Computed values

HSE06 run on C (Fd-3m), Au substitutional (Au_{C}) finished: distance from the Au atom to its nearest neighbour, C (charge -1) = 1.88 Å, displacement of the Au atom from the lattice site (charge -1) = 0.10 Å, distance from the Au atom to its nearest neighbour, C (charge -2) = 1.90 Å, displacement of the Au atom from the lattice site (charge -2) = 0.06 Å
DD-RSH-CAM run on 4H-SiC, substitutional Au on the Si site (Au_{Si}), 2b site, CN = 4 (C), d_avg = 1.89 Å finished: distance from the Au atom to its nearest neighbour, C (charge +2) = 2.10 Å, displacement of the Au atom from the lattice site (charge +2) = 0.03 Å, distance from the Au atom to its nearest neighbour, C (charge +1) = 2.10 Å, displacement of the Au atom from the lattice site (charge +1) = 0.02 Å, distance from the Au atom to its nearest neighbour, C (charge 0) = 2.13 Å, displacement of the Au atom from the lattice site (charge 0) = 0.01 Å